transition-state theory on r2SCAN+rVV10 gives MoCl5 adsorbed on a full inhibitor layer of octylphosphonic acid (bound by OctPO3H2 → PC8H18O3* + ½ H2; 5.0 per nm²) on bare TiN(100) surface (1.78 nm² cell, gas at 10 Pa) (remark: not checked against measurements; the adsorbed precursor is ionized, so this holds only at about one per cell; with estimated vibrations) a common logarithm of the fraction of sites occupied by the intact molecule at equilibrium at 400 °C, disregarding reactions of -4.5. transition-state theory on r2SCAN+rVV10 predicts that tricarbonyl(trimethylenemethane)ruthenium adsorbed on a full inhibitor layer of aniline (bound by aniline → C6H6N* + H*; 2.7 per nm²), less one molecule per cell, on amorphous Al2O3 with no terminating surface groups (1.11 nm² cell, gas at 10 Pa) (remark: not checked against measurements; one patch of a glass that a learned potential made; with estimated vibrations) has a common logarithm of the fraction of sites occupied by the intact molecule at equilibrium at 250 °C, disregarding reactions of -5.0. transition-state theory on rev-vdW-DF2//r2SCAN+rVV10 predicts that tetrakis(dimethylamido)hafnium adsorbed on a full inhibitor layer of p-toluidine (bound by toluidine + OH* → C7H8N* + H2O; 4.2 per nm²) on OH-terminated amorphous HfO2 (6.7 OH nm⁻²) (1.19 nm² cell, gas at 10 Pa) (remark: not checked against measurements; one patch of a glass that a learned potential made; with estimated vibrations) has a common logarithm of the fraction of sites occupied by the intact molecule at equilibrium at 250 °C, disregarding reactions of -10.4. transition-state theory on optB88-vdW//r2SCAN+rVV10 predicts that dimethylbis(methylcyclopentadienyl)hafnium adsorbed on amorphous MoO3 slab with a surface OH density of 4.1 per nm², modeling the native oxide on molybdenum (1.46 nm² cell, gas at 10 Pa) (remark: not checked against measurements; one patch of a glass that a learned potential made) has a common logarithm of the fraction of sites occupied by the intact molecule at equilibrium at 250 °C, disregarding reactions of -3.6. transition-state theory on r2SCAN+rVV10 predicts that HfCl4 adsorbed on a full inhibitor layer of benzoic acid (bound by PhCOOH + OH* → C7H5O2* + H2O; 3.4 per nm²), less one molecule per cell, on OH-terminated amorphous SiO2 (4.1 OH nm⁻²) (1.45 nm² cell, gas at 10 Pa) (remark: not checked against measurements; one patch of a glass that a learned potential made; the slab has a lower form; with estimated vibrations) has a common logarithm of the fraction of sites occupied by the intact molecule at equilibrium at 250 °C, disregarding reactions of 0.0. transition-state theory on r2SCAN+rVV10 predicts that bis(ethylcyclopentadienyl)ruthenium adsorbed on a full inhibitor layer of hexanethiol (bound by HexSH → C6H13S* + ½ H2; 5.7 per nm²), less one molecule per cell, on clean Ru(0001) (1.57 nm² cell, gas at 10 Pa) (remark: not checked against measurements; with estimated vibrations) has a common logarithm of the fraction of sites occupied by the intact molecule at equilibrium at 250 °C, disregarding reactions of -9.0. transition-state theory on rev-vdW-DF2//r2SCAN+rVV10 gives (cyclopentadienyl)indium adsorbed on a full inhibitor layer of (dimethylamino)trimethylsilane (bound by SiMe3(NMe2) → SiC5H14N* + ½ H2; 2.0 per nm²) on clean Mo(110) (1.54 nm² cell, gas at 10 Pa) (remark: not checked against measurements; it binds more strongly between the inhibitors; rates may be too high at low temperature; with estimated vibrations) a common logarithm of the fraction of sites occupied by the intact molecule at equilibrium at 250 °C, disregarding reactions of -9.5. transition-state theory on rev-vdW-DF2//r2SCAN+rVV10 predicts that HfCl4 adsorbed on a full inhibitor layer of (dimethylamino)trimethylsilane (bound by SiMe3(NMe2) + H* → SiC3H9* + C2H7N; 3.3 per nm²) on Si0.5Ge0.5(100) with OH on each dimer's Si and H on its Ge, on alternate sides of the row (1.22 nm² cell, gas at 10 Pa) (remark: not checked against measurements; one random arrangement of the alloy; with estimated vibrations) has a common logarithm of the fraction of sites occupied by the intact molecule at equilibrium at 250 °C, disregarding reactions of -10.6. transition-state theory on rev-vdW-DF2//r2SCAN+rVV10 gives tricarbonyl(cycloheptatriene)molybdenum adsorbed on a full inhibitor layer of butanal (bound by butanal → C4H7O* + ½ H2; 4.0 per nm²), less one molecule per cell, on bare W(110) (1.48 nm² cell, gas at 10 Pa) (remark: not checked against measurements; the adsorbed molecule has taken so much charge that it has all but reacted; the inhibitors move aside, over an unknown barrier; with estimated vibrations) a common logarithm of the fraction of sites occupied by the intact molecule at equilibrium at 250 °C, disregarding reactions of 0.0. transition-state theory on ωB97M-V//r2SCAN+rVV10 predicts that bis(ethylcyclopentadienyl)ruthenium adsorbed on amorphous Si3N4 slab terminated by F (4.3 per nm²) and NH (4.3 per nm²) (1.16 nm² cell, gas at 10 Pa) (remark: not checked against measurements; crowded by its periodic images; one patch of a glass that a learned potential made; the slab has a lower form) has a common logarithm of the fraction of sites occupied by the intact molecule at equilibrium at 250 °C, disregarding reactions of -4.8. transition-state theory on optB88-vdW//r2SCAN+rVV10 predicts that H2 adsorbed on amorphous WO3 with 4.1 OH per nm² (a model of tungsten's native oxide), carrying the product of O-H* + Ru(cymene)(chd) → O-Ru(chd)(cymene·H)* (1.46 nm² cell, gas at 10 Pa) (remark: not checked against measurements; one patch of a glass that a learned potential made) has a common logarithm of the fraction of sites occupied by the intact molecule at equilibrium at 250 °C, disregarding reactions of -6.8. transition-state theory on r2SCAN+rVV10 gives tetrakis(dimethylamido)hafnium adsorbed on a full inhibitor layer of butylphosphonic acid (bound by BuPO3H2 → PC4H10O3* + ½ H2; 4.8 per nm²) on clean Pt(111) (1.67 nm² cell, gas at 10 Pa) (remark: not checked against measurements; with estimated vibrations) a common logarithm of the fraction of sites occupied by the intact molecule at equilibrium at 250 °C, disregarding reactions of -7.2. transition-state theory on optB88-vdW//r2SCAN+rVV10 predicts that (2,4-dimethylpentadienyl)(ethylcyclopentadienyl)ruthenium adsorbed on clean Co(0001) (0.84 nm² cell, gas at 10 Pa) (remark: not checked against measurements; a lower, reacted state exists) has a common logarithm of the fraction of sites occupied by the intact molecule at equilibrium at 250 °C, disregarding reactions of -2.8. transition-state theory on optB88-vdW//r2SCAN+rVV10 gives (tert-butylimido)tris(dimethylamido)tantalum adsorbed on a full inhibitor layer of aniline (bound by aniline → C6H6N* + ½ H2; 5.4 per nm²) on bare Cu(111) (1.48 nm² cell, gas at 10 Pa) (remark: not checked against measurements; with estimated vibrations) a common logarithm of the fraction of sites occupied by the intact molecule at equilibrium at 250 °C, disregarding reactions of -7.9. transition-state theory on r2SCAN+rVV10 gives H2O adsorbed on a full inhibitor layer of ethanol (bound by EtOH + OH* → C2H5O* + H2O; 4.7 per nm²) on OH-terminated amorphous Ta2O5 (4.7 OH nm⁻²) (1.27 nm² cell, gas at 10 Pa) (remark: this method missed its lab check on layers' densities and losses; one patch of a glass that a learned potential made; the slab has a lower form) a common logarithm of the fraction of sites occupied by the intact molecule at equilibrium at 250 °C, disregarding reactions of -5.9. transition-state theory on optB88-vdW//r2SCAN+rVV10 gives bis(tert-butylimido)bis(dimethylamido)molybdenum adsorbed on disordered RuO2/Ru(0001) with 3.8 OH nm⁻², a stand-in for ruthenium's native oxide (1.57 nm² cell, gas at 10 Pa) (remark: not checked against measurements; includes a change of the surface's moments; its electronic state is in doubt; one patch of a glass that a learned potential made) a common logarithm of the fraction of sites occupied by the intact molecule at equilibrium at 250 °C, disregarding reactions of 0.0.